| Crystal | Symmetry | Method | Result |
|---|---|---|---|
| Fe2NbBr8 | C2/m, #12 | r²SCAN+U+rVV10 shifted to the HSE06 gap | refractive index at 589 nm for light polarized along b 2.15; n(589 nm) at 37° from c 2.23; 589 nm refractive index along an indicatrix axis inclined at 37° to a 2.88 |
| Cs3Ca2At2Br5 | I4/mmm, #139 | r²SCAN+rVV10 shifted to the HSE06 gap | no(589 nm) 1.84; refractive index along the c axis at 589 nm 1.86 |
| Cs2MnSnO4 | I-4, #82 | r²SCAN+U shifted to the HSE06 gap | no(589 nm) 1.90; refractive index along the c axis at 589 nm 1.88 |
| TiMo(PO4)3 | R3c, #161 | r²SCAN+U shifted to the HSE06 gap | no(589 nm) 2.06; refractive index along the c axis at 589 nm 2.03 |
| Ti5TaO12 | C2/m, #12 | r²SCAN+U shifted to the HSE06 gap | 589 nm refractive index along an indicatrix axis inclined at 48° to a 1.33; n(589 nm) at 25° from c 2.40; refractive index at 589 nm for light polarized along b 2.41 |
| KCuPuS3 | Cmcm, #63 | r²SCAN shifted to the HSE06 gap | refractive index n along [100] at λ = 589 nm 3.76; refractive index at 589 nm for light polarized along b 2.39; refractive index along the c axis at 589 nm 3.71 |
| CuC5NH3I4 | P-1 | r²SCAN+rVV10 shifted to the HSE06 gap | 589 nm refractive index along an indicatrix axis inclined at 40° to a 2.05; refractive index at 589 nm in a direction 43° from the b axis 2.36; n(589 nm) at 17° from c 3.46 |
| RbBeH3 | P21/c, #14 | r²SCAN shifted to the HSE06 gap | refractive index along the c axis at 589 nm 1.60; index of refraction for 589 nm light polarized perpendicular to the bc-plane 1.61; refractive index at 589 nm for light polarized along b 1.61 |